{"formula": "gas-phase dissociation InF3(C2H4)⁺ (rearranged) → InF3⁺ + C2H4", "xc": "ωB97M-V//ωB97X-D3(BJ)", "remark": "not checked against measurements", "dissociation energy at 0 K [eV]": 3.47}
{"formula": "gas-phase dissociative electron attachment e⁻ + V(O)Me3 → VMe3⁻ + O", "xc": "ωB97M-V//ωB97X-D3(BJ)", "remark": "not checked against measurements; unsure, as CCSD(T) disagrees", "thermodynamic threshold energy at 0 K [eV]": 5.17}
{"formula": "TaSi2", "sg": "P6222, hexagonal", "case": "unsupported Ø 0.48 nm nanowire with [2-1-10] axial orientation, made, 6 atoms/cell, cell formula Ta2Si4, 300 K, I ∥ wire axis", "xc": "PBEsol on rescaled r2SCAN geometries", "remark": "not checked against measurements; partly reconstructed from the ideal cut", "ballistic conductance at E − E_F = -0.2 eV [G₀]": 0.999, "ballistic conductance at E − E_F = -0.1 eV [G₀]": 0.982, "ballistic conductance at E − E_F = +0.1 eV [G₀]": 2.45, "ballistic conductance at E − E_F = +0.2 eV [G₀]": 2.99}
{"formula": "AsH3/(2×2)-O/Ir(111) with a quarter monolayer of fcc-site O", "case": "undissociated, 0.98 molecules/nm²", "xc": "r2SCAN+rVV10", "remark": "not checked against measurements", "adsorption energy E_ads (negative = exothermic) [eV]": -1.83}
{"formula": "acid dissociation [In(C2H7O7P2)(H2O)4]²⁺ ⇌ [In(C2H6O7P2)(H2O)4]⁺ + H⁺ in water", "case": "ligand, in any protonation state: 1-hydroxyethane-1,1-diphosphonate", "xc": "ωB97M-V/SMD//B3LYP-D4 with 12 explicit outer waters", "remark": "this method missed its lab check; the method's mean absolute error on like measurements is 1.6 log units", "acid dissociation exponent at 25 °C": -0.9, "Δ_rG° at 25 °C [kJ/mol]": -5.0}
{"formula": "a-In–Ga–Zn–O with cation ratio In:Ga:Zn = 1:2:1", "case": "Zn atom (neighbours O at 1.89, 1.95 and 1.97 Å; nearest metal Ga at 2.85 Å; 1.75 Å from the defect) at an O vacancy (charge +1; the missing O was bonded to 2 Ga and 1 Zn; nearest metals Zn at 1.8 Å, Ga at 1.8 Å, Ga at 2.9 Å, Ga at 3.2 Å and Ga at 3.2 Å)", "xc": "r2SCAN", "remark": "a learned potential made the glass; this form is never the stable one in HSE06", "integrated s spin density within the atom's PAW sphere [electrons]": 0.020, "atomic p spin population (PAW sphere) [electrons]": 0.036, "d-orbital spin population in the atom's PAW sphere [electrons]": 0.019}
{"formula": "γ-InSe", "sg": "R3m, rhombohedral", "case": "W_i defect", "xc": "r2SCAN+rVV10", "Bader charge of the W atom in charge state +3 [e]": 1.31, "Bader charge of the W atom in charge state 0 [e]": 0.77}
{"formula": "amorphous SiBCN with 8% H (modelled as Si28B24N54C8H10)", "case": "one Kr atom", "xc": "PBE0-D3(BJ) on r2SCAN+rVV10 geometries", "remark": "not checked against measurements; the glass is a bond-switching model; in some cells counted from a lower form of the glass", "E_sol (most stable site, vs. free gas, < 0 if bound, median of 5 cells) [eV]": -0.33}
{"formula": "beta-Si3N4", "sg": "P63/m, hexagonal", "case": "N_Si defect, charge 0, spin 1/2, about C1 symmetry, nucleus: Si with 4 N at 1.71 to 1.79 Å, 2.8 Å from the atom with the most spin", "xc": "HSE06", "remark": "the isotropic part lacks core polarization", "²⁹Si A-tensor principal component of least magnitude [MHz]": -14.2, "middle principal silicon-29 HFC value by magnitude [MHz]": -14.4, "largest-magnitude principal value of the ²⁹Si hyperfine tensor [MHz]": -19.6}
{"formula": "a-SiO2 slab with 4.1 surface OH per nm²", "case": "bis(ethylcyclopentadienyl)ruthenium adsorbed on a full inhibitor layer of acetylacetone (enol) (bound by Hacac → C5H7O2* + H*; 0.7 per nm²), at a gas pressure of 10 Pa, in a 1.45 nm² simulation cell", "xc": "transition-state theory on optB88-vdW//r2SCAN+rVV10", "remark": "not checked against measurements; one patch of a glass that a learned potential made; the slab has a lower form; with estimated vibrations", "log10(θ) at adsorption-desorption equilibrium for the intact molecule, 250 °C, reactions ignored": -2.2}
{"formula": "clean Si0.75Ge0.25(001)-2×1", "case": "band of the symmetric stretch of H bonded to two Si (one mode per cell) at the reacting site after the step Si2H6(g) → Si2H5* + H* (at the two atoms of one dimer (bare Si and bare Si)), A_cell = 2.4 nm²", "xc": "r2SCAN+rVV10", "remark": "not checked against measurements; this method's intensities are noisy on Si and Ge, and weak ones by twofold or more; the product may have lower forms", "surface-normal component of the infrared intensity per cell [km/mol]": 17}
{"formula": "Mn at the Σ17 (410)[001] symmetric tilt grain boundary in fcc Cu", "case": "substituting for Cu, 1.26 solute atoms per nm²", "xc": "r2SCAN + Landauer transport", "remark": "this method missed its lab check on pure metals' clean boundaries; the functionals differ widely on the added resistance; what a magnetic solute adds depends strongly on the functional; may not be converged", "impurity-induced excess boundary resistance (resistance × area) [fΩ m²]": 0.016, "specific resistance (resistance × area) [fΩ m²]": 0.145, "mean probability of electron backscattering at the interface [%]": 14.2, "Landauer conductance divided by cross-sectional area [×10¹⁵ S/m²]": 0.9744}
{"formula": "a-SiN:H with 20 at.% H (Si44N62H26 model)", "case": "reaction Si-N + H2O → Si-OH + H-N of one molecule with one Si-N bond, at one 1.79 Å bond picked for a low transition state and for a low product, with the attacked Si bonded to 1 H and 3 N, and the leaving N to 1 H and 2 Si at angles of 109° and 136° to the bond, with the molecule beside it, before it reacts", "xc": "r2SCAN+rVV10", "remark": "the glass is a bond-switching model", "Bader atomic charge Q of the attacked silicon centre [e]": 3.00, "AIM charge on the departing nitrogen atom [e]": -1.98, "net Bader charge on the reacting molecule's O [e]": -1.29, "Bader charge on the transferred H atom [e]": 0.63}
{"formula": "gaseous InOI", "case": "name: iodooxoindium", "xc": "ωB97M-V//ωB97X-D3(BJ)", "remark": "not checked against measurements; spin-contaminated; probably a little low, as the bonds to iodine come out too short", "anion VDE [eV]": 3.11}
{"formula": "H_i in a-InGaZnO4 (quench rate 270 K/ps)", "case": "q = -1, H attached to an O that binds In at 2.12 Å, 2.30 Å and 2.41 Å, with the second-nearest O 1.55 Å from H", "xc": "r2SCAN", "remark": "a learned potential made the glass; this method's wavenumbers just missed their lab check", "harmonic O-H stretching frequency [1/cm]": 2615, "O-H bond length [angstrom]": 1.022, "Q_B(H) [e]": 0.63}
{"formula": "gas-phase dissociative ionization e⁻ + AlF3(py) → AlF2(py) + F⁺ + 2 e⁻", "case": "py: pyridine", "xc": "PBE0-D3(BJ)//ωB97X-D3(BJ)", "remark": "not checked against measurements", "thermodynamic threshold energy at 0 K [eV]": 24.30}